Computed values

Task: estimate the r2SCAN meta-GGA result for the (010) surface of InGaAsSb [Cm] (4.3 Å film).
Answer: ionization energy 5.22 eV

Q: What does r2SCAN meta-GGA give for Fe3AlSi2 [P4/mmm]?
A: The formation energy is -0.28 eV per atom.

Q: What does GGA-PBEsol give for Zr4Zn2S [C2/m]?
A: The elastic Debye temperature is 356.0 K.

Q: What does revTPSS give for a neutral Ga interstitial (Ga_i) in silver gallium telluride [P-4m2] (vs. pure elements, 32 atoms/cell) (remark: doubtful: it includes the strain energy of another functional's geometry)?
A: The formation energy is 0.92 eV.

Task: estimate the r2SCAN meta-GGA result for ScPdP(0 0 1) surface [Pnma] (thickness t = 11.2 Å).
Answer: work function 3.07 eV

Q: What does HSE06 hybrid DFT give for a neutral vacancy on the Rh sublattice (VRh) (site 2 of 5) in Rh14CuAl [P4/mmm] (vs. pure elements, 32 atoms/cell) (remark: doubtful: it includes the strain energy of another functional's geometry)?
A: The formation energy is 2.45 eV.

Q: What does r2SCAN+rVV10 give for Mn incorporated on the Ni sublattice (MnNi) (site 3 of 3) in La2Ni3P4 [P-4m2] (1 of 12 replaced)?
A: The substitution energy is 0.78 eV.

Task: estimate the r2SCAN meta-GGA result for Ga incorporated on the Al sublattice (GaAl) in Ti5Al2C3 MAX phase (1 of 8 replaced).
Answer: lattice constant a 3.065 Å, lattice constant c 48.39 Å, mean distance from the doped site to its 12 nearest neighbours 2.969 Å and change in volume per atom -0.188 %